Computed values

* VRu4Si3 [P4/mmm]: PBEsol unit cell dimension a 4.127 Å, c lattice constant 5.868 Å, volumetric mass density 8.962 g/cm³, average nearest-neighbor distance 2.522 Å, average distance from Ru to its 14 nearest neighbors 2.700 Å